Calculations on Hf6NbCr2In3 (Cmmm) with vdW-DF-C09 (remark: doubtful: it includes the strain energy of another functional's geometry) yield an E<sub>form</sub> of -0.07 eV per atom.

With DFT-HSE06, we obtain for Ti<sub>4</sub>WC<sub>5</sub> (P-6m2) (remark: doubtful: it includes the strain energy of another functional's geometry) an E<sub>form</sub> of -0.23 eV per atom.

With MACE-MPA-0 (machine-learned potential), we obtain for Zn<sub>2</sub>Au<sub>3</sub>AgMg<sub>2</sub>Ca<sub>2</sub> (C2) an E<sub>form</sub> of -0.51 eV per atom.

With DFT-HSE06, we obtain for PbAlRe (I4mm) an E<sub>form</sub> of 0.28 eV per atom.

With rVV10, we obtain for Cu<sub>2</sub>Ti<sub>3</sub> (I4/mmm) an E<sub>form</sub> of -0.08 eV per atom.

With DFT-r2SCAN, we obtain for TaVO<sub>5</sub> (C2/c) an E<sub>form</sub> of -2.80 eV per atom.

Calculations on KGeSb (P6<sub>3</sub>mc) with PBEsol+D3 yield an E<sub>form</sub> of -0.25 eV per atom.

With DFT-r2SCAN, we obtain for BiZnCsF<sub>6</sub> (P312) an E<sub>form</sub> of -2.65 eV per atom.

Calculations on BaSrLa2Ag8 (Immm) with DFT-PBEsol yield an E<sub>form</sub> of -0.25 eV per atom.

With MS2, we obtain for Au<sub>2</sub>LiSbS<sub>4</sub> (I-4) (remark: doubtful: it includes the strain energy of another functional's geometry) an E<sub>form</sub> of -0.18 eV per atom.

Calculations on chalcopyrite MgSiAs<sub>2</sub> with DFT-r2SCAN yield an E<sub>form</sub> of -0.43 eV per atom.

Calculations on Pd<sub>2</sub>Nb<sub>5</sub>Zr<sub>3</sub> (Amm2) with PET-MAD-S 1.6 (machine-learned potential) yield an E<sub>form</sub> of -0.09 eV per atom.